Calculated properties

an O vacancy near the interface of amorphous Al2O3 on β-Ga2O3(-201), 1.4 Å into the amorphous Al2O3 from interface 1, total charge +2, reaction: H in the O vacancy + H on a nearby anion → the vacancy + H2 by HISS + transition-state theory with a kT/h prefactor (remark: one path at one site in one model; not checked against measurements) => log10 of the zero-point-corrected forward rate per second (at 125 °C) -1.7, log10 of the zero-point-corrected forward rate per second (at 400 °C) 4.5, log10 of the zero-point-corrected reverse rate per second (at 125 °C) 6.9, log10 of the zero-point-corrected reverse rate per second (at 400 °C) 9.6
germanium dangling bond with two Si back-bonds and one Ge back-bond near the SiO$_2$/Si$_{0.5}$Ge$_{0.5}$(001) interface, Si$_{0.5}$Ge$_{0.5}$ relaxed, 1.4 Å into the Si0.5Ge0.5 from interface 1, total charge 0, reaction: Ge• + H2O → Ge-OH + H by HSE06 + transition-state theory with a kT/h prefactor (remark: one path at one site in one model; the released atom ends up bonded, not free; not checked against measurements) => log10 of the zero-point-corrected forward rate per second (at 125 °C) -4.9, log10 of the zero-point-corrected forward rate per second (at 400 °C) 2.6, log10 of the zero-point-corrected reverse rate per second (at 125 °C) 3.8, log10 of the zero-point-corrected reverse rate per second (at 400 °C) 7.8
SiO$_2$ on Si$_{0.75}$Ge$_{0.25}$(001) strained to the silicon lattice, Si dangling bond (backed by two Si and one Ge, a model of the Pb1 centre) near the interface, 1.0 Å into the Si0.75Ge0.25 from interface 1, total charge 0, reaction: Si• + H2S → Si-SH + H by RPBE + transition-state theory with a kT/h prefactor (remark: one path at one site in one model; an end point may not be fully relaxed; not checked against measurements) => log10 of the zero-point-corrected forward rate per second (at 125 °C) -7.8, log10 of the zero-point-corrected forward rate per second (at 400 °C) 0.9
O vacancy in the interface region of SiO$_2$ on Si(001), model 3, 0.1 Å into the amorphous SiO2 from interface 1, total charge 0, reaction: Si-Si + NH3 → Si-NH2 + H-Si by HISS + transition-state theory with a kT/h prefactor (remark: one path at one site in one model; the bonds that change differ from those named; may include a change elsewhere in the stack; not checked against measurements) => log10 of the zero-point-corrected forward rate per second (at 125 °C) -7.8, log10 of the zero-point-corrected forward rate per second (at 400 °C) 0.9, log10 of the zero-point-corrected reverse rate per second (at 125 °C) -15.6, log10 of the zero-point-corrected reverse rate per second (at 400 °C) -3.7